DFT results

Q: What does HSE06 give for As on Ga's site with added H near the interface of Al2O3 on cation-terminated In0.5Ga0.5As(001) (0.6 Å below interface 1 on the In₀.₅Ga₀.₅As side, top Al₂O₃/cation-terminated In₀.₅Ga₀.₅As(001) interface) (remark: one site in one model; a metastable level; the passivant doesn't stay bonded at the defect; this method missed its lab check)?
A: The ε(+3/+2) − E_VBM, In₀.₅Ga₀.₅As is 0.32 eV.